Relaxed structures from a DFT study of these cases:
- C on O's site with added H near the interface of amorphous Al2O3 on β-Ga2O3(-201)
- C on O's site near the interface of amorphous Al2O3 on β-Ga2O3(-201)

They can include metastable forms and reference structures, such as a clean host or a free molecule. Learned potentials proposed many of the starting structures, and made any amorphous part.

A periodic cell (Al48CGa60O161, charge +2), relaxed in r2SCAN:
270
Lattice="10.5862 0 0 0.3246 10.5813 0 0 0 25.3893" pbc="T T T"
Al 0.478 9.916 0.025
Ga 5.976 8.662 0.145
Ga 3.699 6.64 0.231
Ga 9.9 2.24 0.335
Ga 7.836 0.131 0.407
Ga 1.722 4.213 0.448
O 3.404 4.84 0.827
O 5.461 6.926 0.805
O 7.636 9.052 1.021
O 1.011 2.642 1.065
O 0.425 5.481 1.08
O 4.787 9.945 1.1
O 9.606 0.454 1.158
O 6.675 1.427 1.248
O 3.909 1.901 1.233
O 6.223 4.005 1.154
O 8.409 6.107 1.16
O 2.624 7.683 1.28
O 10.504 8.48 1.307
O 1.866 10.416 1.306
O 8.83 3.374 1.388
Ga 6.479 5.864 2.023
Ga 4.364 3.746 2.086
Ga 2.096 1.585 2.225
Ga 1.058 7.173 2.239
Ga 8.712 8.01 2.189
Ga 3.228 9.263 2.163
Ga 5.085 0.78 2.415
Ga 7.29 2.884 2.469
Ga 9.4 4.932 2.482
Ga 10.857 10.101 2.621
O 4.963 5.289 3.137
O 2.781 3.194 3.159
O 7.144 7.346 3.158
O 3.333 0.374 3.292
O 5.526 2.509 3.328
O 9.914 6.703 3.254
O 7.686 4.619 3.354
O 2.089 6.023 3.426
O 4.304 8.181 3.414
O 1.508 8.823 3.401
O 0.644 1.062 3.483
O 9.277 9.437 3.458
O 6.471 10.245 3.507
O 8.34 1.756 3.594
O 10.537 3.914 3.568
Ga 3.804 6.485 3.942
Ga 6.005 8.522 4.008
Ga 7.809 0.093 4.149
Ga 10.025 2.25 4.142
Ga 1.677 4.347 4.054
Ga 3.205 0.521 5.144
Ga 9.768 6.879 5.118
Ga 5.39 2.643 5.178
Ga 7.571 4.76 5.197
Ga 1.399 8.952 5.235
O 4.9 0.962 5.729
O 9.27 5.209 5.729
O 0.854 7.285 5.746
O 7.078 3.082 5.765
O 3.077 9.439 5.76
O 4.241 3.834 5.942
O 1.504 4.491 5.923
O 6.423 5.959 5.93
O 3.681 6.607 5.853
O 8.621 8.048 5.942
O 5.876 8.706 5.897
O 7.692 0.26 5.996
O 2.072 1.717 5.954
O 9.87 2.388 5.992
O 10.811 10.164 5.978
Ga 2.68 3.26 6.949
Ga 4.867 5.385 6.916
Ga 1.914 6.232 6.931
Ga 7.07 7.474 6.94
Ga 4.116 8.347 6.926
Ga 0.517 1.137 6.965
Ga 8.112 2.029 7.009
Ga 10.291 4.145 6.967
Ga 9.249 9.582 6.959
Ga 6.267 10.478 6.96
O 9.324 0.773 7.99
O 6.555 1.442 8.04
O 0.911 2.905 7.968
O 8.745 3.563 8.041
O 3.127 5.035 7.965
O 0.368 5.649 8.012
O 5.295 7.114 7.961
O 2.545 7.771 7.951
O 7.477 9.222 7.972
O 4.739 9.883 7.992
O 1.552 0.076 8.224
O 3.704 2.207 8.211
O 5.905 4.344 8.223
O 8.089 6.421 8.23
O 10.267 8.539 8.231
Ga 3.256 0.508 8.735
Ga 5.386 2.676 8.737
Ga 1.397 8.957 8.741
Ga 7.595 4.758 8.837
Ga 9.793 6.847 8.775
Ga 9.243 0.899 9.825
Ga 0.723 3.09 9.803
Ga 2.985 5.202 9.814
Ga 5.2 7.186 9.815
Ga 7.381 9.319 9.809
O 2.432 3.529 10.329
O 0.328 1.381 10.381
O 6.858 7.683 10.425
O 4.676 5.555 10.463
O 9.016 9.847 10.455
O 3.214 0.648 10.632
O 9.675 7.01 10.647
O 4.002 8.367 10.576
O 1.271 9.105 10.605
O 6.206 10.523 10.612
O 8.097 2.108 10.666
O 5.257 2.733 10.651
O 10.177 4.238 10.672
O 7.451 4.892 10.715
O 1.822 6.35 10.655
Ga 6.536 1.519 11.372
Ga 3.435 2.517 11.527
Ga 4.625 9.851 11.517
Ga 1.347 0.28 11.588
Ga 10.102 8.733 11.65
Ga 0.258 5.776 11.669
Ga 7.886 6.67 11.722
Ga 2.436 7.86 11.656
Ga 8.653 3.709 11.782
Ga 5.728 4.587 11.832
O 1.991 1.826 12.552
O 4.108 3.943 12.647
O 2.88 9.612 12.618
O 10.728 10.287 12.62
O 6.307 6.178 12.737
O 8.54 8.192 12.674
O 1.292 4.679 12.834
O 9.143 5.485 12.775
O 0.699 7.565 12.777
O 5.749 9.054 12.84
O 9.653 2.491 12.857
O 7.039 3.526 12.924
O 3.479 6.891 12.967
O 4.484 1.154 13.144
Ga 9.005 0.756 13.234
C 5.704 1.429 13.165
Ga 0.783 2.97 13.294
Ga 7.522 9.575 13.347
Ga 2.959 5.178 13.441
Ga 5.171 7.416 13.478
O 6.117 1.642 14.448
Al 2.682 9.747 14.373
Al 9.159 5.639 14.574
Al 0.512 7.729 14.583
Al 7.025 3.397 14.77
O 4.31 9.974 14.963
O 1.254 0.315 15.124
O 9.008 1.004 15.119
O 0.824 2.979 15.122
O 8.709 4.019 15.109
O 0.194 6.079 15.116
O 5.66 4.504 15.248
O 2.067 8.319 15.198
Al 4.53 1.019 15.274
O 2.884 5.107 15.254
O 7.965 6.744 15.323
O 5.299 7.393 15.348
O 7.196 9.6 15.264
O 9.907 8.831 15.384
O 3.46 2.346 15.574
Al 6.385 6.07 15.874
Al 7.399 0.664 16.038
Al 1.757 1.757 16.094
Al 9.87 2.975 16.053
Al 10.514 10.447 16.063
Al 4.021 3.985 16.163
Al 5.422 9.034 16.218
O 7.318 2.465 16.442
Al 8.392 8.319 16.4
Al 1.419 5.32 16.452
O 5.265 0.402 16.816
O 10.57 1.543 17.009
Al 2.211 8.472 17.022
O 10.619 4.266 17.148
O 8.628 10.378 17.286
O 6.842 5.347 17.403
O 1.431 6.912 17.36
O 6.707 8.301 17.396
O 3.852 9.105 17.357
O 2.699 4.386 17.48
O 0.878 9.614 17.455
O 2.364 1.093 17.656
O 5.057 3.527 17.713
O 9.242 7.236 17.695
Al 6.882 3.423 17.948
Al 3.842 0.204 18.009
Al 8.195 5.931 18.343
Al 0.647 0.574 18.45
O 8.499 4.171 18.737
Al 0.258 7.413 18.704
Al 3.824 4.18 18.78
Al 7.949 0.513 18.917
Al 10.274 4.1 18.869
O 6.769 1.892 19.062
Al 6.682 8.31 19.183
O 9.556 0.875 19.482
O 10.644 5.752 19.551
O 2.131 7.905 19.639
O 4.443 0.462 19.66
O 4.236 5.605 19.693
O 7.529 6.798 19.742
O 0.577 2.908 19.81
O 4.976 8.373 19.757
O 7.706 9.636 19.798
O 1.297 0.141 19.994
O 3.553 2.951 20.013
O 10.312 8.577 19.953
Al 5.318 2.083 20.233
Al 3.648 7.209 20.152
Al 2.01 3.075 20.827
Al 1.304 9.099 20.832
Al 4.448 9.75 20.834
Al 0.052 1.268 20.948
O 5.893 3.721 20.932
Al 9.09 9.392 21.044
Al 5.064 5.292 21.344
Al 0.348 5.795 21.305
Al 8.001 6.421 21.425
O 1.705 4.661 21.663
O 9.263 5.175 21.818
O 4.113 6.856 21.836
O 2.958 9.413 21.799
O 5.484 1.465 21.929
O 10.584 10.234 21.868
O 1.595 1.836 21.966
O 0.906 7.301 22.009
O 8.668 7.932 22.024
O 6.425 6.219 22.098
O 5.593 9.311 22.099
O 9.506 2.171 22.18
O 8.183 10.532 22.279
Al 5.651 3.115 22.745
O 4.317 4.363 22.726
Al 6.205 0.063 22.756
Al 8.921 3.69 22.892
Al 5.499 7.633 22.852
Al 9.273 0.631 23.221
Al 2.69 4.753 23.171
O 7.226 3.686 23.482
Al 3.125 9.395 23.59
Al 1.771 1.712 23.699
Al 1.006 7.34 23.744
Al 8.64 8.201 23.79
O 6.922 7.922 24.027
O 3.086 0.521 24.107
O 2.098 3.4 24.15
O 2.238 6.121 24.218
O 4.296 8.158 24.214
O 0.256 1.003 24.331
O 9.903 6.978 24.275
O 1.536 8.933 24.258
O 5.302 2.395 24.385
O 9.794 4.087 24.399
O 9.433 9.69 24.384
O 6.25 10.487 24.508
O 8.283 1.643 24.646
Al 4.525 0.959 25.148
Al 6.841 2.867 25.144
Al 9.609 5.585 25.315

A periodic cell (Al48CGa60O161, charge +2), relaxed in r2SCAN:
270
Lattice="10.5862 0 0 0.3246 10.5813 0 0 0 25.3893" pbc="T T T"
Al 0.475 9.932 0.02
Ga 5.979 8.672 0.137
Ga 3.7 6.651 0.221
Ga 9.899 2.257 0.322
Ga 7.84 0.139 0.402
Ga 1.722 4.222 0.444
O 3.404 4.851 0.83
O 5.462 6.94 0.808
O 7.635 9.063 1.022
O 1.006 2.657 1.074
O 6.228 4.014 1.149
O 0.422 5.492 1.081
O 4.784 9.948 1.099
O 9.607 0.467 1.16
O 3.905 1.908 1.229
O 8.41 6.12 1.159
O 6.677 1.432 1.251
O 2.631 7.687 1.284
O 10.505 8.49 1.31
O 1.867 10.428 1.306
O 8.841 3.384 1.4
Ga 6.485 5.878 2.017
Ga 4.367 3.757 2.079
Ga 2.099 1.596 2.219
Ga 1.06 7.181 2.234
Ga 8.716 8.023 2.185
Ga 3.231 9.273 2.157
Ga 5.088 0.79 2.402
Ga 7.293 2.899 2.46
Ga 9.407 4.947 2.476
Ga 10.862 10.113 2.616
O 4.97 5.299 3.139
O 2.788 3.204 3.163
O 7.149 7.359 3.162
O 3.339 0.387 3.291
O 5.526 2.524 3.318
O 7.689 4.639 3.347
O 9.916 6.717 3.259
O 2.091 6.037 3.433
O 4.306 8.197 3.426
O 1.517 8.834 3.395
O 0.649 1.075 3.484
O 9.282 9.45 3.457
O 6.467 10.259 3.505
O 8.337 1.778 3.599
O 10.543 3.94 3.574
Ga 3.809 6.497 3.936
Ga 6.011 8.536 4.008
Ga 7.808 0.108 4.129
Ga 10.028 2.271 4.119
Ga 1.686 4.359 4.057
Ga 3.223 0.544 5.136
Ga 9.775 6.891 5.121
Ga 5.381 2.675 5.16
Ga 7.567 4.803 5.182
Ga 1.416 8.965 5.223
O 4.912 0.995 5.735
O 7.069 3.122 5.749
O 9.265 5.228 5.744
O 0.859 7.307 5.751
O 3.082 9.473 5.772
O 2.088 1.744 5.947
O 4.238 3.866 5.932
O 1.504 4.509 5.929
O 6.427 5.998 5.931
O 3.684 6.632 5.854
O 8.622 8.064 5.946
O 5.886 8.742 5.903
O 7.694 0.278 5.978
O 9.884 2.418 5.975
O 10.825 10.177 5.96
Ga 0.54 1.157 6.923
Ga 8.113 2.059 6.943
Ga 4.866 5.418 6.909
Ga 1.921 6.255 6.935
Ga 4.129 8.378 6.922
Ga 9.258 9.589 6.93
Ga 2.688 3.287 6.954
Ga 10.303 4.164 6.974
Ga 7.071 7.51 6.957
Ga 6.281 10.504 6.964
O 9.337 0.792 7.904
O 2.563 7.799 7.95
O 6.596 1.469 8.042
O 0.916 2.92 7.989
O 8.746 3.554 8.049
O 3.125 5.05 7.969
O 0.371 5.683 8.006
O 5.305 7.16 7.963
O 7.489 9.27 8.006
O 4.75 9.92 8.002
O 1.527 0.121 8.244
O 3.719 2.225 8.195
O 5.908 4.374 8.189
O 8.102 6.453 8.23
O 10.273 8.57 8.232
Ga 3.249 0.534 8.735
Ga 5.403 2.698 8.702
Ga 1.409 8.979 8.732
Ga 7.596 4.788 8.786
Ga 9.804 6.877 8.788
Ga 9.222 0.911 9.675
Ga 0.753 3.128 9.832
Ga 2.986 5.2 9.824
Ga 5.193 7.307 9.815
Ga 7.39 9.406 9.862
O 2.465 3.523 10.382
O 4.671 5.651 10.417
O 6.879 7.736 10.42
O 0.228 1.447 10.471
O 9.065 9.899 10.461
O 3.169 0.682 10.613
O 5.285 2.854 10.586
O 10.197 4.356 10.589
O 1.857 6.4 10.645
O 4.072 8.507 10.627
O 1.32 9.113 10.592
O 7.444 4.893 10.674
O 9.681 7.06 10.662
O 5.997 0.035 10.779
O 8.181 1.964 10.884
Ga 1.457 0.281 11.569
Ga 6.36 1.707 11.609
Ga 3.497 2.485 11.63
Ga 2.516 7.912 11.634
Ga 8.693 3.874 11.725
Ga 5.679 4.629 11.696
Ga 0.302 5.845 11.671
Ga 7.878 6.748 11.734
Ga 10.14 8.756 11.662
Ga 4.694 10.011 11.678
Ga 9.316 1.17 12.332
O 10.794 10.347 12.529
O 1.998 1.849 12.623
O 4.132 4.007 12.636
O 4.742 1.219 12.707
O 6.324 6.12 12.718
O 8.532 8.273 12.664
O 2.903 9.632 12.662
O 9.782 2.829 12.848
O 6.918 3.265 12.755
O 1.332 4.753 12.83
O 9.085 5.525 12.771
O 0.69 7.578 12.791
O 5.729 8.953 12.895
O 3.486 6.908 12.96
Ga 0.898 3.081 13.43
Ga 2.99 5.216 13.461
Ga 5.172 7.326 13.535
Ga 7.387 9.393 13.568
C 8.147 0.469 13.691
Al 2.711 9.716 14.437
Al 4.546 1.197 14.528
Al 6.861 3.334 14.595
Al 9.085 5.555 14.601
Al 0.514 7.645 14.612
O 8.573 0.767 14.849
O 4.348 10.14 14.941
O 6.183 1.71 14.965
O 8.529 3.924 15.048
O 1.17 0.218 15.108
O 10.73 5.982 15.113
O 0.705 2.968 15.233
O 5.631 4.49 15.23
O 2.086 8.251 15.209
O 2.854 5.039 15.255
O 7.928 6.688 15.338
O 3.421 2.284 15.384
O 5.247 7.339 15.391
O 9.889 8.743 15.385
O 7.102 9.4 15.403
Al 1.718 1.674 16.031
Al 6.364 6.033 15.952
Al 4.009 3.865 16.121
Al 7.05 0.635 16.232
Al 9.62 2.918 16.248
Al 10.485 10.268 16.16
Al 5.44 9.029 16.276
Al 1.368 5.191 16.461
Al 8.346 8.285 16.465
O 10.483 1.368 16.918
O 7.891 2.318 16.88
Al 2.235 8.363 17.043
O 5.452 0.171 17.084
O 10.497 4.215 17.224
O 8.647 10.248 17.214
O 3.835 9.084 17.309
O 6.881 5.24 17.43
O 1.427 6.808 17.352
O 6.685 8.098 17.449
O 2.684 4.247 17.452
O 0.887 9.488 17.502
O 2.342 1.06 17.606
O 5.094 3.435 17.68
O 9.244 7.194 17.724
Al 3.876 0.202 17.962
Al 6.973 3.378 18.071
Al 0.657 0.516 18.425
Al 8.16 5.936 18.399
Al 3.85 4.125 18.74
Al 0.265 7.393 18.702
Al 7.962 0.512 18.855
Al 10.233 4.114 18.964
O 8.471 4.229 18.955
O 6.754 1.855 19.162
Al 6.661 8.306 19.206
O 9.57 0.855 19.44
O 4.237 5.577 19.649
O 10.682 5.753 19.587
O 2.129 7.888 19.608
O 4.366 0.469 19.674
O 4.948 8.376 19.748
O 0.561 2.898 19.84
O 7.5 6.807 19.788
O 7.715 9.634 19.767
O 1.294 0.122 19.985
O 3.546 2.951 20.016
O 10.312 8.555 19.961
Al 3.647 7.182 20.116
Al 5.283 2.045 20.253
Al 2.008 3.078 20.832
Al 1.296 9.082 20.827
Al 4.405 9.745 20.822
Al 0.053 1.263 20.922
O 5.875 3.705 20.939
Al 9.079 9.386 21.024
Al 5.055 5.277 21.329
Al 0.355 5.807 21.332
Al 7.992 6.411 21.45
O 1.7 4.659 21.681
O 9.271 5.184 21.85
O 4.105 6.839 21.805
O 2.93 9.398 21.803
O 10.568 10.238 21.855
O 5.452 1.456 21.956
O 1.599 1.827 21.962
O 0.918 7.315 22.02
O 8.664 7.931 22.025
O 6.412 6.2 22.119
O 5.563 9.303 22.09
O 9.5 2.168 22.173
O 8.167 10.518 22.28
Al 6.186 0.049 22.748
Al 5.643 3.114 22.743
O 4.312 4.365 22.733
Al 5.485 7.622 22.838
Al 8.92 3.685 22.89
Al 9.265 0.629 23.202
Al 2.689 4.75 23.177
O 7.224 3.684 23.48
Al 3.117 9.391 23.585
Al 1.769 1.71 23.691
Al 1.003 7.347 23.754
Al 8.634 8.213 23.783
O 6.914 7.933 24.019
O 3.079 0.517 24.107
O 2.098 3.396 24.156
O 2.227 6.117 24.227
O 4.282 8.142 24.205
O 0.252 1.009 24.329
O 9.898 6.986 24.277
O 1.534 8.938 24.271
O 5.293 2.405 24.392
O 9.79 4.08 24.408
O 9.43 9.699 24.385
O 6.237 10.488 24.505
O 8.278 1.651 24.647
Al 4.516 0.965 25.138
Al 6.836 2.871 25.135
Al 9.606 5.59 25.31

A periodic cell (Al48CGa60O161, charge +1, net moment 1 μB), relaxed in r2SCAN:
270
Lattice="10.5862 0 0 0.3246 10.5813 0 0 0 25.3893" pbc="T T T"
Al 0.46 9.937 0.017
Ga 5.971 8.681 0.113
Ga 3.676 6.663 0.206
Ga 9.875 2.259 0.337
Ga 7.826 0.144 0.408
Ga 1.686 4.239 0.429
O 3.371 4.862 0.824
O 5.444 6.947 0.788
O 7.599 9.081 1.04
O 0.979 2.679 1.087
O 0.393 5.519 1.075
O 4.763 9.953 1.1
O 9.588 0.47 1.175
O 3.876 1.914 1.23
O 6.204 4.022 1.151
O 8.387 6.141 1.162
O 6.649 1.431 1.264
O 2.612 7.691 1.29
O 10.485 8.493 1.312
O 1.845 10.431 1.312
O 8.818 3.386 1.415
Ga 6.456 5.886 2.015
Ga 4.337 3.764 2.076
Ga 2.074 1.604 2.22
Ga 1.036 7.187 2.24
Ga 8.688 8.025 2.179
Ga 3.215 9.279 2.156
Ga 5.07 0.793 2.404
Ga 7.269 2.899 2.469
Ga 9.384 4.946 2.471
Ga 10.839 10.113 2.62
O 4.937 5.311 3.131
O 2.763 3.209 3.171
O 7.123 7.362 3.166
O 3.314 0.39 3.289
O 5.5 2.532 3.322
O 7.662 4.644 3.349
O 9.89 6.718 3.263
O 2.063 6.04 3.444
O 4.283 8.199 3.43
O 1.484 8.836 3.411
O 0.627 1.073 3.496
O 9.261 9.444 3.469
O 6.447 10.265 3.52
O 8.318 1.774 3.609
O 10.513 3.934 3.587
Ga 3.781 6.502 3.947
Ga 5.987 8.54 4.012
Ga 7.792 0.105 4.148
Ga 10.006 2.263 4.148
Ga 1.656 4.359 4.066
Ga 3.181 0.541 5.137
Ga 9.743 6.898 5.126
Ga 5.362 2.67 5.17
Ga 7.548 4.787 5.19
Ga 1.375 8.972 5.244
O 4.877 0.985 5.714
O 7.055 3.105 5.748
O 9.247 5.226 5.736
O 0.823 7.312 5.77
O 3.056 9.46 5.762
O 4.213 3.86 5.938
O 1.478 4.503 5.94
O 6.402 5.982 5.941
O 3.657 6.629 5.869
O 5.873 8.732 5.91
O 7.684 0.269 6
O 2.051 1.731 5.963
O 9.856 2.382 6.008
O 8.612 8.065 5.99
O 10.792 10.17 6.026
Ga 4.843 5.402 6.929
Ga 1.89 6.252 6.95
Ga 4.087 8.37 6.937
Ga 6.241 10.506 6.945
Ga 0.51 1.149 6.989
Ga 8.088 2.046 6.987
Ga 2.669 3.269 6.963
Ga 10.278 4.165 6.981
Ga 7.046 7.493 6.962
Ga 9.224 9.604 6.998
O 9.275 0.775 8.049
O 6.533 1.464 7.995
O 0.901 2.913 7.995
O 8.726 3.579 8.012
O 3.097 5.043 7.98
O 0.334 5.693 8.006
O 5.275 7.15 7.974
O 2.502 7.805 7.959
O 7.468 9.275 8.029
O 4.718 9.905 7.982
O 1.526 0.089 8.247
O 3.7 2.207 8.204
O 5.885 4.353 8.205
O 8.07 6.448 8.242
O 10.189 8.616 8.362
Ga 5.384 2.676 8.748
Ga 3.239 0.517 8.762
Ga 7.574 4.77 8.803
Ga 9.768 6.874 8.805
Ga 1.364 8.98 8.786
Ga 9.137 1.084 9.845
Ga 0.777 3.065 9.847
Ga 2.971 5.175 9.839
Ga 5.163 7.278 9.834
Ga 7.19 9.439 9.833
O 0.251 1.385 10.435
O 2.47 3.497 10.398
O 4.656 5.623 10.43
O 6.849 7.753 10.441
O 5.719 0.094 10.517
O 7.956 2.284 10.53
O 3.072 0.663 10.623
O 5.24 2.84 10.617
O 10.2 4.278 10.59
O 1.819 6.362 10.645
O 3.982 8.473 10.574
O 7.458 4.956 10.67
O 9.678 7.045 10.681
O 1.212 9.093 10.655
O 8.679 10.182 10.912
Ga 1.355 0.286 11.619
Ga 6.396 1.647 11.576
Ga 3.499 2.445 11.649
Ga 2.484 7.87 11.649
Ga 4.598 10.003 11.634
Ga 8.667 3.72 11.669
Ga 5.677 4.578 11.697
Ga 0.276 5.752 11.671
Ga 7.893 6.642 11.698
Ga 10.183 8.646 11.836
C 7.827 0.142 12.182
O 1.989 1.814 12.639
O 4.753 1.188 12.685
O 6.924 3.29 12.708
O 4.129 3.968 12.658
O 6.332 6.076 12.707
O 8.579 8.089 12.73
O 2.89 9.605 12.656
O 10.797 10.244 12.689
O 9.745 2.62 12.792
O 1.318 4.682 12.831
O 9.131 5.402 12.754
O 0.745 7.485 12.835
O 5.656 8.892 12.784
O 3.474 6.842 12.927
Ga 9.252 0.929 13.272
Ga 7.354 9.338 13.332
Ga 0.838 3.018 13.398
Ga 2.973 5.159 13.462
Ga 5.158 7.273 13.471
Al 2.794 9.725 14.432
Al 4.682 1.198 14.502
Al 6.906 3.369 14.52
Al 9.148 5.496 14.585
Al 0.602 7.609 14.658
O 6.356 1.702 14.868
O 4.458 10.142 14.899
O 8.563 3.87 15.037
O 1.308 0.251 15.129
O 9.079 0.959 15.108
O 0.201 5.941 15.114
O 0.756 2.926 15.217
O 5.684 4.506 15.193
O 2.198 8.229 15.172
O 7.266 9.505 15.177
O 3.552 2.301 15.339
O 2.895 5.048 15.264
O 8.021 6.67 15.303
O 5.341 7.366 15.306
O 10.007 8.734 15.392
Al 6.443 6.059 15.906
Al 1.871 1.715 15.998
Al 7.322 0.663 16.07
Al 4.074 3.89 16.094
Al 5.57 9.062 16.139
Al 10.513 10.352 16.135
Al 9.648 2.744 16.202
Al 8.474 8.284 16.409
Al 1.366 5.139 16.451
O 5.642 0.157 16.997
O 7.958 2.267 16.996
Al 2.359 8.313 16.989
O 0.092 1.371 17.092
O 10.479 4.167 17.181
O 3.97 9.062 17.242
O 8.723 10.202 17.196
O 1.503 6.779 17.325
O 6.762 8.106 17.308
O 2.653 4.154 17.419
O 6.932 5.246 17.381
O 1.047 9.465 17.432
O 2.603 1.042 17.535
O 5.098 3.505 17.649
O 9.313 7.18 17.688
Al 4.104 0.155 17.895
Al 6.978 3.392 18.068
Al 1.067 0.434 18.273
Al 8.218 5.927 18.353
Al 3.815 4.1 18.717
Al 0.326 7.407 18.679
Al 7.8 0.516 18.802
Al 10.219 4.089 18.916
O 8.464 4.233 18.965
O 6.636 1.898 19.138
Al 6.63 8.258 19.093
O 10.703 5.734 19.545
O 4.386 0.432 19.644
O 4.175 5.55 19.646
O 2.113 7.903 19.59
O 7.485 6.794 19.704
O 4.929 8.326 19.697
O 7.551 9.618 19.686
O 0.472 2.857 19.845
O 1.171 0.166 19.941
O 9.151 0.677 19.868
O 10.305 8.574 19.908
O 3.494 2.921 19.99
Al 3.612 7.165 20.103
Al 5.229 2.053 20.265
Al 1.947 3.053 20.812
Al 1.237 9.098 20.832
Al 4.419 9.703 20.778
Al 10.53 1.265 20.893
Al 9.06 9.592 20.857
O 5.821 3.707 20.953
Al 5.033 5.287 21.326
Al 0.329 5.808 21.296
Al 7.988 6.486 21.383
O 1.667 4.646 21.66
O 9.243 5.228 21.827
O 4.087 6.849 21.789
O 2.917 9.416 21.751
O 1.572 1.811 21.948
O 8.646 8.023 21.913
O 10.601 10.231 21.909
O 5.402 1.462 21.964
O 0.912 7.314 21.986
O 6.409 6.23 22.064
O 5.543 9.306 22.075
O 9.495 2.202 22.228
O 8.144 10.539 22.308
Al 6.16 0.057 22.739
Al 5.609 3.124 22.749
O 4.291 4.395 22.751
Al 5.483 7.631 22.816
Al 8.892 3.729 22.89
Al 9.26 0.639 23.204
Al 2.651 4.75 23.161
O 7.192 3.698 23.481
Al 3.102 9.402 23.544
Al 1.737 1.712 23.672
Al 0.979 7.363 23.72
Al 8.625 8.285 23.663
O 6.917 7.955 23.987
O 3.053 0.521 24.095
O 2.061 3.399 24.147
O 2.189 6.122 24.211
O 9.866 7.036 24.232
O 4.265 8.147 24.182
O 1.525 8.945 24.255
O 0.235 1.023 24.355
O 5.269 2.412 24.399
O 9.75 4.14 24.41
O 9.409 9.723 24.398
O 6.199 10.491 24.498
O 8.256 1.671 24.675
Al 4.485 0.968 25.135
Al 6.816 2.882 25.134
Al 9.579 5.657 25.292
